Computed values

* gaseous Si(NHtBu)⁻, triplet, anion of: (tert-butylamido)silicon: PBE0-D3(BJ)//ωB97X-D3(BJ) (remark: the singlet is spin-contaminated, so the true gap may differ much; a ground state's spin is unsure; the ion is at best metastable) ΔE(triplet → singlet) excluding zero-point energy 0.08 eV
* reaction RuHF<sub>2</sub>(g) + e⁻ → RuHF⁺(g) + F⁻(g) + e⁻: ωB97M-V//ωB97X-D3(BJ) (remark: not checked against measurements) 0 K thermochemical limit for the reaction 10.36 eV
* gas-phase reaction Ru(C6H6)(tmm) → Ru(tmm) + C6H6, tmm: trimethylenemethane: CCSD(T)//PBE0-D3(BJ) (remark: not checked against measurements) enthalpy of reaction at 298 K 317.1 kJ mol⁻¹
* Ga-doped layered hexagonal Al<sub>0.75</sub>Sc<sub>0.25</sub>N (16.7% of cation sites, layers held flat), in-plane cell vectors of the wurtzite phase's (0001) plane scaled by +2% biaxial strain, one special quasi-random Al<sub>28</sub>Sc<sub>12</sub>Ga<sub>8</sub>N<sub>48</sub> cell: r2SCAN+rVV10 cell volume per cation 20.92 Å³, c/a 1.354, mean in-plane stress (tensile positive) -14.9 GPa